Calculated properties

* YbKF<sub>3</sub> [Pm-3m]: r2SCAN energy of formation -3.5 eV/atom